DFT results

Al at the Pt position (AlPt) in Mg-Hf-Pt-Zn compound MgHfPtZn (space group F-43m) (dopant: Al, 12.5%) was studied in rMS-RPBEl, where its mean density of states in a window of roughly ±0.4 eV centred on EF equals 0.358 states/eV per atom.
A neutral Ag antisite on the Y site (AgY) in Y-Sc-Ag-Cu compound YScAgCu (space group P4mm) (32 atoms per supercell) was studied in optB86b-vdW, where its mean density of states in a window of roughly ±0.4 eV centred on EF equals 0.815 states/eV per atom.
Within hybrid DFT (HSE06), LuMn4Al8 (space group C2/m) is found to have a mean density of states in a window of roughly ±0.4 eV centred on EF of 0.309 states/eV per atom.
Within DFT-PBEsol, Co at the Al position (CoAl) (12-fold site) in phi-Mn3Al10 (1/20 substitution) is found to have a mean density of states in a window of roughly ±0.4 eV centred on EF of 0.612 states/eV per atom, a spin polarization P close to the Fermi level of 7.74 %, a net spin magnetic moment per cell of 2.101 μ_B and a maximum atom-resolved spin moment of 0.425 μ_B.
Within hybrid DFT (HSE06), the Sr-Ca-Ir compound SrCa2Ir (space group Cmcm) is found to have a mean density of states in a window of roughly ±0.4 eV centred on EF of 0.437 states/eV per atom.
Within r²SCAN+D3(BJ), Sb substituting for Sn (site 2 of 4) in TaSn4S6Se4 (space group P3m1) (1 in 12) is found to have a mean density of states in a window of roughly ±0.4 eV centred on EF of 0.203 states/eV per atom.
Within MS1, B at the C position (BC) in calcium iron cobalt carbide CaFeCoC2 (space group I-4m2) (dopant: B, 10%) is found to have a mean density of states in a window of roughly ±0.4 eV centred on EF of 0.382 states/eV per atom.
Within AM05, Pb at the Ti position (PbTi) in NiAs-type titanium monoselenide (1/18 substitution) is found to have a mean density of states in a window of roughly ±0.4 eV centred on EF of 0.779 states/eV per atom.
A neutral Mo antisite on the Zr site (MoZr) (site 2 of 2) in zirconium molybdenum nitride ZrMoN2 (space group R-3) (48 atoms per supercell) was studied in DFT (r2SCAN), where its mean density of states in a window of roughly ±0.4 eV centred on EF equals 0.305 states/eV per atom.
Within r²SCAN+SOC, the tin germanide Sn2Ge5 (space group Cm) is found to have a mean density of states in a window of roughly ±0.4 eV centred on EF of 0.060 states/eV per atom.
Within DFT-PBEsol, Bi at the Mg position (BiMg) (11-fold site) in β′-Mg9Si5 (1/18 substitution) is found to have a mean density of states in a window of roughly ±0.4 eV centred on EF of 0.204 states/eV per atom.
Within DFT-PBEsol, Zr2HfNbSi4Bi4 (space group I4mm) is found to have a mean density of states in a window of roughly ±0.4 eV centred on EF of 0.387 states/eV per atom and a mixing energy relative to ZrNbSi2Bi2 and ZrHfSi2Bi2 in the P4mm structure of 1.763 meV per atom.
A neutral As vacancy in La4GeAsS2 (space group P2/m) (32-atom cell) was studied in DFT-PBEsol, where its mean density of states in a window of roughly ±0.4 eV centred on EF equals 0.455 states/eV per atom.
the Mo-Rh compound MoRh4 (space group C2/m) was studied in HISS, where its mean density of states in a window of roughly ±0.4 eV centred on EF equals 0.779 states/eV per atom.
Within hybrid DFT (HSE06), Sn5Ge4Si3 (space group Cm) is found to have a mean density of states in a window of roughly ±0.4 eV centred on EF of 0.067 states/eV per atom.
Within hybrid DFT (HSE06), a neutral native Ge interstitial (Ge_{i}) in calcium rhodium germanide CaRh2Ge2 (space group I4/mmm) (25 atoms per supercell) is found to have a mean density of states in a window of roughly ±0.4 eV centred on EF of 0.319 states/eV per atom.